Task: estimate the DFT-r2SCAN result for KO$_2$ (space group Immm).
Answer: relative increase in magnetic moments upon 1% volume expansion 0.05 %

Task: estimate the DFT-r2SCAN result for FeMgPt$_6$ (space group P4/mmm).
Answer: relative increase in magnetic moments upon 1% volume expansion 0.78 %

Task: estimate the DFT-r2SCAN result for Cr$_2$NaS$_4$ (space group P2/m).
Answer: relative increase in magnetic moments upon 1% volume expansion 0.27 %